Computed values

MoWO6 (P21/m) (2 + 2 superlattice) was studied in PET-MAD-S 1.6 (machine-learned potential), where its shear modulus (Hill average) equals 76.86 GPa and its Young's modulus (Hill average) equals 188.9 GPa.
Within DFT-PBEsol, Al2GaInN4 (P3m1) (2 + 2 superlattice) is found to have a density of 5.144 g/cm³, a mean distance to the nearest neighbour of 1.929 Å, a lattice constant a of 3.223 Å, a lattice constant c of 21.14 Å, a mean distance from Ga to its 4 nearest neighbours of 1.964 Å and a mean distance from In to its 4 nearest neighbours of 2.100 Å.
Heusler Co2MnTi (Fm-3m) was studied in DFT-PBEsol, where its theoretical band gap equals 0.00 eV.
cubic perovskite lanthanum scandate was studied in mBJ, where its hole mass (harmonic mean over directions) equals 0.858 m_e.
ZnMgCd4N4 (P4/nmm) (2 + 2 superlattice) was studied in SevenNet-l3i5 (machine-learned potential), where its shear modulus (Hill average) equals 24.93 GPa and its Young's modulus (Hill average) equals 68.06 GPa.
WMoGe2Si2 (Cmm2) (2 + 2 superlattice) was studied in DFT-PBEsol, where its density of states within about 0.4 eV of the Fermi level equals 0.197 states/eV per atom.
Pt2Ni2GeSi3 (Pm) (1 + 1 superlattice) was studied in DFT-PBE, where its energy of formation equals -0.53 eV per atom.
α-cesium lead bromide was studied in DFT-PBEsol, where its density equals 4.778 g/cm³, its mean distance to the nearest neighbour equals 3.174 Å, its lattice constant a equals 5.863 Å and its mean distance from Br to its 2 nearest neighbours equals 2.931 Å. Measurements on CsPbBr3 (Pm-3m) find a = 5.874 Å (cubic perovskite). Measurements on CsPbBr3 (orthorhombic, Pnma) find a density of 4.87 g/cm³ (300 K).